Simulation summary

CrAl₄ [#87], (101)-oriented surface, slab thickness = 12.1 Å by PBEsol -> nearest-neighbor distance averaged over all atoms 2.604 angstrom, separation of the film's two opposite outermost atomic planes 11.55 angstrom, shortest interatomic distance 2.586 angstrom